{"compound": "hexagonal Cs1 Ta1 Te3", "space_group": "P6₃/mmc, hexagonal", "system": "(101̄0) surface plane, 6.9 Å thick film", "method": "DFT (PBEsol)", "surface energy γ [J m-2]": 0.11}
{"compound": "rhombohedral Mg1 S2 Zn1", "space_group": "R3m, rhombohedral", "system": "(112̄0) surface plane, 5.8 Å thick film", "method": "DFT (PBEsol)", "surface energy γ [J m-2]": 0.59}
{"compound": "Ba2BiTaO6", "space_group": "C2/m", "system": "(010) surface, 9.1 Å film", "method": "DFT (PBE)", "surface energy γ [J m-2]": 0.81}
{"compound": "cubic Co1 Fe1", "space_group": "Pm3̄m, cubic", "system": "(110) surface plane, 11.9 Å thick film", "method": "PET-OMat-S (machine-learned potential)", "surface energy γ [J m-2]": 2.31}
{"compound": "ZrHfO4", "space_group": "Pmmn", "system": "(010) surface, 5.3 Å film", "method": "MACE-MPA-0 (machine-learned potential)", "surface energy γ [J m-2]": 1.58}
{"compound": "B2 ScAg", "space_group": "Pm-3m", "system": "(110) surface, 9.6 Å film", "method": "DFT (PBEsol)", "surface energy γ [J m-2]": 1.29}
{"compound": "α-ZrSi", "space_group": "Pnma", "system": "(100) surface, 13.9 Å film", "method": "MACE-MPA-0 (machine-learned potential)", "surface energy γ [J m-2]": 2.20}
{"compound": "trigonal Cu1 Te2 Y1", "space_group": "P3m1, trigonal", "system": "(112̄0) surface plane, 6.4 Å thick film", "method": "DFT (PBEsol)", "surface energy γ [J m-2]": 0.60}
{"compound": "Li2MgAg4Zn", "space_group": "R-3m", "system": "(10-10) surface, 5.3 Å film", "method": "PET-OMAD-S (machine-learned potential)", "surface energy γ [J m-2]": 0.95}
{"compound": "Li2ScBiS4", "space_group": "C2/m", "system": "(010) surface, 3.8 Å film", "method": "SCAN", "remark": "doubtful: it includes the strain energy of another functional's geometry", "surface energy γ [J m-2]": 0.48}
{"compound": "rhombohedral As4 Ga2 In3 P1", "space_group": "R3m, rhombohedral", "system": "(112̄0) surface plane, 4.2 Å thick film", "method": "DFT (PBE)", "surface energy γ [J m-2]": 0.38}
{"compound": "rock salt PbSe", "system": "(001) surface plane, 15.5 Å thick film", "method": "DFT (PBE)", "surface energy γ [J m-2]": 0.19}
{"compound": "hexagonal B1 Be1 Ti1", "space_group": "P6̄m2, hexagonal", "system": "(112̄0) surface plane, 8.2 Å thick film", "method": "DFT (PBEsol)", "remark": "doubtful: it includes the strain energy of another functional's geometry", "surface energy γ [J m-2]": 3.52}
{"compound": "hexagonal Mo1 N4 Zr3", "space_group": "P6̄m2, hexagonal", "system": "(112̄0) surface plane, 6.2 Å thick film", "method": "MACE-MPA-0 (machine-learned potential)", "surface energy γ [J m-2]": 1.80}
{"compound": "LuReNiAl", "space_group": "F-43m", "system": "(110) surface, 8.9 Å film", "method": "MACE-MPA-0 (machine-learned potential)", "surface energy γ [J m-2]": 1.19}
{"compound": "tetragonal C1 Mo1 N2 Nb3", "space_group": "I4mm, tetragonal", "system": "(100) surface plane, 6.5 Å thick film", "method": "PET-OMat-S (machine-learned potential)", "surface energy γ [J m-2]": 1.30}
{"compound": "alpha-quartz BeF₂", "system": "(0001) surface plane, 7.0 Å thick film", "method": "DFT (PBEsol)", "surface energy γ [J m-2]": 0.88}
{"compound": "Al2PSb", "space_group": "R3m", "system": "(11-20) surface, 4.1 Å film", "method": "PET-MAD-S 1.6 (machine-learned potential)", "surface energy γ [J m-2]": 0.55}
{"compound": "half-Heusler LuNiSb", "system": "(110) surface plane, 8.7 Å thick film", "method": "r2SCAN meta-GGA", "remark": "doubtful: it includes the strain energy of another functional's geometry", "surface energy γ [J m-2]": 1.46}
{"compound": "monoclinic N5 Nb2 Ta2 Ti1", "space_group": "C2/m, monoclinic", "system": "(100) surface plane, 13.9 Å thick film", "method": "DFT (PBE)", "remark": "doubtful: it includes the strain energy of another functional's geometry", "surface energy γ [J m-2]": 1.74}
{"compound": "TaVWSi6", "space_group": "I4mm", "system": "(110) surface, 6.8 Å film", "method": "DFT (PBEsol)", "surface energy γ [J m-2]": 2.42}
{"compound": "β-Si3N4", "space_group": "P63/m", "system": "(0001) surface, 7.2 Å film", "method": "non-SCC DFTB (tight binding)", "surface energy γ [J m-2]": 1.63, "experiment": "Si3N4 (phase not stated): mean surface energy 1.8 J/m² (clean powder surface)"}
{"compound": "trigonal Al1 N2 W1", "space_group": "P3m1, trigonal", "system": "(112̄0) surface plane, 7.4 Å thick film", "method": "DFT (PBEsol)", "surface energy γ [J m-2]": 1.53}
{"compound": "orthorhombic Ga1 In2 Sb3", "space_group": "Imm2, orthorhombic", "system": "(010) surface plane, 6.9 Å thick film", "method": "MACE-MPA-0 (machine-learned potential)", "surface energy γ [J m-2]": 0.40}
{"compound": "trigonal F6 Rb2 Sn1", "space_group": "P3̄m1, trigonal", "system": "(101̄0) surface plane, 5.4 Å thick film", "method": "DFT (PBEsol)", "remark": "doubtful: it includes the strain energy of another functional's geometry", "surface energy γ [J m-2]": 0.26}
{"compound": "orthorhombic Al1 Ba2 Sb1", "space_group": "Amm2, orthorhombic", "system": "(010) surface plane, 10.5 Å thick film", "method": "PET-OMat-S (machine-learned potential)", "surface energy γ [J m-2]": 0.45}
{"compound": "cubic Fe", "space_group": "Fm3̄m, cubic", "system": "(111) surface plane, 15.7 Å thick film", "method": "EAM (force field)", "surface energy γ [J m-2]": 2.16, "experiment": "Fe (phase not stated): mean surface energy 2.08 J/m² (at the melting point)"}
{"compound": "tetragonal Nb1 Se8 Ta1", "space_group": "P422, tetragonal", "system": "(100) surface plane, 17.7 Å thick film", "method": "DFT (PBE)", "remark": "doubtful: it includes the strain energy of another functional's geometry", "surface energy γ [J m-2]": 0.02}
{"compound": "monoclinic Ge1 O4 Sn1", "space_group": "P2₁/c, monoclinic", "system": "(010) surface plane, 9.3 Å thick film", "method": "RPBE", "remark": "doubtful: it includes the strain energy of another functional's geometry", "surface energy γ [J m-2]": 0.61}
{"compound": "SrCo2As2", "space_group": "I4/mmm", "system": "(101) surface, 3.7 Å film", "method": "r2SCAN meta-GGA", "remark": "doubtful: it includes the strain energy of another functional's geometry", "surface energy γ [J m-2]": 0.95}
{"compound": "monoclinic Co4 Hf1 Si4 Zr1", "space_group": "C2/m, monoclinic", "system": "(010) surface plane, 5.5 Å thick film", "method": "r2SCAN meta-GGA", "remark": "doubtful: it includes the strain energy of another functional's geometry", "surface energy γ [J m-2]": 2.80}
{"compound": "hexagonal Ge1 Mn1 Pd1", "space_group": "P6̄2m, hexagonal", "system": "(101̄0) surface plane, 4.1 Å thick film", "method": "MACE-MPA-0 (machine-learned potential)", "surface energy γ [J m-2]": 1.17}